O on As's site in free-standing monolayer arsenene (buckled honeycomb) by r2SCAN+rVV10 → charge state with the lowest formation energy at midgap E$_F$ 0.00 e
cubic IrAl (space group Pm-3m), free-standing (110) slab, 1.06 nm thick,, thickness: 5 atomic layers, adsorbate: H (ordered, top side only), coverage: 7.9 atoms/nm² by PBEsol on rescaled r2SCAN geometries (remark: not checked against measurements) → [E(slab + n H) − E(slab) − (n/2) E(H$_2$)]/n without ZPE -0.81 eV
In$_2$O$_3$ (Ia-3) at a substitutional Ti doping level of 1.9×10²¹/cm³ (6.25% of In positions), ordered array of neutral impurities, 6 nearest-neighbor O, pure host's r2SCAN lattice, local symmetry 2, spin-orbit coupling neglected by HSE06 on r2SCAN geometries (remark: not checked against measurements; another form is close in energy, and other methods may prefer it) → electron Fermi energy (E$_F$ − E$_c$) from the unperturbed host band structure at the same carrier concentration 1.708 eV, N(E$_F$) of the undoped host with rigid bands filled to the same electron concentration 2.3e+21 per eV per cm³
α-cristobalite SiO$_2$(101) surface with 4.9 single silanol groups/nm², reaction O-InMe2* + NH2 → O-InMe(CH2)* + NH3 (hydrogen abstraction by a radical; following O-H* + InMe3 → O-InMe2* + CH4; the grafted In is bonded to one O and one OH of the surface), 1.63 nm² supercell by transition-state theory on RPBE//r2SCAN+rVV10 (remark: not checked against measurements; depends by tenths of an eV on whether the radical is hydrogen-bonded; depends on whether the radical takes a hydrogen bond) → lg(r/s⁻¹) per vacant site for reaction from the gas phase at 100 °C and 1 Torr -0.5, lg(r/s⁻¹) per vacant site for reaction from the gas phase at 200 °C and 1 Torr 0.3, lg(r/s⁻¹) per vacant site for reaction from the gas phase at 300 °C and 1 Torr 0.8, lg(r/s⁻¹) per vacant site for reaction from the gas phase at 400 °C and 1 Torr 1.2
hexagonal close-packed Ti, substitutional copper (Cu$_\text{Ti}$) by r2SCAN (remark: the same calculation in PBEsol missed its lab check) → algebraically smallest eigenvalue of P$_{ij}$, the elastic dipole tensor (positive if the crystal expands) -4.9 eV, middle principal value of the elastic dipole tensor P$_{ij}$ (positive = expands the crystal) -4.9 eV, largest eigenvalue of the defect force-dipole tensor (positive when the defect expands the lattice) -4.4 eV
cubic Nb (space group Im-3m), isolated [111] nanowire with a diameter of 1.97 nm, made, 48 atoms/cell, 300 K, I ∥ wire axis, site-projected within atomic spheres by r2SCAN (remark: the k-mesh may miscount a channel) → G$_{undercoordinated}$/G$_{total}$ (ballistic) 46.0 %
single gas-phase pair of neutral O and Se atoms, lowest electronic state found, relative to the separated-atom limit by scalar-relativistic MP2 (remark: not checked against measurements) → interaction potential at an internuclear distance of 0.15 Å 9131.3 eV, interaction potential at an internuclear distance of 0.2 Å 5239.9 eV, interaction potential at an internuclear distance of 0.25 Å 3358.7 eV, interaction potential at an internuclear distance of 0.3 Å 2248.5 eV, interaction potential at an internuclear distance of 0.35 Å 1526.1 eV, interaction potential at an internuclear distance of 0.4 Å 1064.7 eV
gaseous SiI3OCH(CH3)2 by PBE0-D3(BJ) → electric dipole moment 1.94 D, HOMO eigenvalue -7.50 eV, computed HOMO-LUMO gap 5.59 eV, zero-point energy, E$_{ZPE}$ 268.6 kJ/mol, standard-state entropy at 298 K 481 J/(mol K)
tetragonal CuAl$_2$ (space group I4/mcm), free-standing (110) slab, 0.99 nm thick,, ordered nitrogen adsorption at 4.9 atoms/nm² on the upper face of a slab of 9 atomic planes, each side ending in Al initially 1.35 Å from the Al plane beneath by RPBE on rescaled r2SCAN geometries → N(E$_F$) per atom of the conductor 0.364 states/(eV atom)
Si-terminated NbSi$_2$(10-12) with one Nb atom 1.2 Å below the surface replaced by Al by rev-vdW-DF2 → perpendicular height of aluminum measured from the outermost atoms of the clean surface -1.06 angstrom, off-center displacement of Al 0.14 angstrom, distance from the aluminum atom to its nearest silicon neighbor 2.65 angstrom, distance from the aluminum atom to its nearest niobium neighbor 3.10 angstrom, Al Bader charge 1.17 e, largest atomic displacement in the host lattice 0.62 angstrom
appearance of O⁺ from gaseous HfOCl under electron impact (co-products: HfCl + 2 e⁻) by ωB97M-V//ωB97X-D3(BJ) (remark: not checked against measurements) → 0 K thermochemical limit for the reaction 21.09 eV
reaction of adsorbed cyclo[C(CHCH$_2$)CHCHCHCHCH] with adsorbed O to adsorbed cyclo[C(CHCH)CHCHCHCHCH] and OH on Mo(110) by r2SCAN+rVV10//rev-vdW-DF2 (remark: the same calculation in rev-vdW-DF2 missed its lab check) → barrier height from the separately adsorbed reactants 1.44 eV